formula; symmetry; system; functional; result
TaMo6; R-3m, no. 166; biaxial ε∥ = -2%, (0001) plane; MACE-MPA-0 (machine-learned potential); "strain-induced change in total energy 15.94 meV/atom; mean in-plane stress (negative in compression) -8.339 GPa"
K2BeGeTe4; I-4, no. 82; +3% equibiaxial strain in (001), other strain components zero; r2SCAN; "strain-induced change in total energy 11.95 meV/atom; mean in-plane stress (negative in compression) 1.735 GPa"
half-Heusler TiCoSb; F-43m; -1% uniaxial strain along [110]; r2SCAN; "strain-induced change in total energy 1.084 meV/atom; applied uniaxial stress (σ > 0 for tension) -2.080 GPa"
InGa3AlN5; R3m; -1.6% biaxial strain in the (0001) plane; r2SCAN; "strain-induced change in total energy 8.039 meV/atom; mean in-plane stress (negative in compression) -6.890 GPa"
Sc2RuPt; P4/mmm, no. 123; biaxial ε∥ = +1%, (100) plane; PET-OMAD-S (machine-learned potential); "strain-induced change in total energy 2.495 meV/atom; mean in-plane stress (negative in compression) 2.395 GPa"
Li2PbGeS3Se; Cm, no. 8; biaxial ε∥ = -2%, (010) plane; PBEsol; "strain-induced change in total energy 4.181 meV/atom; mean in-plane stress (negative in compression) -1.641 GPa"
ZrW2S5Se; Cm; +1.5% biaxial strain in the (001) plane; rev-vdW-DF2; "strain-induced change in total energy 3.271 meV/atom; mean in-plane stress (negative in compression) 1.677 GPa"
2H-SiC; P63mc, no. 186; under +6.75% shear between [11-20] and [1-100]; PBEsol+D3(BJ); "strain-induced change in total energy 29.11 meV/atom; shear stress component 13.41 GPa"